{"compound": "trigonal WSSe", "space_group": "P-3m1", "system": "isolated sheet, 3L", "method": "HSE06@PBE", "remark": "doubtful", "conduction band minimum below the vacuum level [eV]": 3.3}
{"compound": "PdPtSe2S2", "system": "isolated sheet", "method": "DFT-PBEsol", "remark": "doubtful", "conduction band minimum below the vacuum level [eV]": 4.4}
{"compound": "SiO2", "system": "(001)-cut slab, thickness of about 9 Å, with substitution of the outermost O by Se", "method": "HSEsol", "conduction band minimum below the vacuum level [eV]": 3.7}
{"compound": "2H-SnS2", "system": "isolated sheet, 1-layer-thick film", "method": "DFT-HSE06", "conduction band minimum below the vacuum level [eV]": 4.9, "experiment": "SnS2 (P-3m1): electron affinity 4.16 eV (single crystal, 300 K, slight surface contamination, possible band bending, XPS and IPES)"}
{"compound": "hexagonal BP", "space_group": "P-6m2", "system": "isolated sheet, 3L", "method": "HSE06@PBE", "conduction band minimum below the vacuum level [eV]": 4.1}
{"compound": "rhombohedral ordered Sn0.25Si0.25Ge0.5", "space_group": "R3m", "system": "(11-20) surface plane, 8.3 Å slab, dangling bonds saturated with H", "method": "rev-vdW-DF2", "conduction band minimum below the vacuum level [eV]": 3.8}
{"compound": "rhombohedral ordered In0.5Ga0.5Se", "space_group": "R3m", "system": "isolated sheet, 1-layer-thick film", "method": "PBE+D3(BJ)", "remark": "doubtful", "conduction band minimum below the vacuum level [eV]": 4.2}
{"compound": "theta-Al2O3", "system": "(110) surface plane, t_film = 5.7 Å", "method": "DFT-PBE", "conduction band minimum below the vacuum level [eV]": 3.2, "experiment": "Al2O3 (phase not stated): electron affinity 1 eV"}
{"compound": "WSTe", "space_group": "P63mc", "system": "sheet, 1 layer", "method": "vdW-DF-cx", "remark": "doubtful", "conduction band minimum below the vacuum level [eV]": 3.2}
{"compound": "CoP2", "space_group": "P21/c", "system": "(100) surface, 10.1 Å film", "method": "DFT-r2SCAN", "conduction band minimum below the vacuum level [eV]": 5.2}
{"compound": "ordered AlTe0.5Se0.5", "system": "neutral selenium-on-tellurium antisite defect (Se_Te) in a sheet, 36-atom host supercell", "method": "DFT (LDA)", "remark": "doubtful", "conduction band minimum below the vacuum level [eV]": 4.0}
{"compound": "hexagonal TiO2", "space_group": "P6222", "system": "(10-11) surface plane, t_film = 3.9 Å", "method": "DFT-PBE", "conduction band minimum below the vacuum level [eV]": 4.8, "experiment": "TiO2 (phase not stated): electron affinity 4.1 eV (from conduction band minimum versus vacuum)"}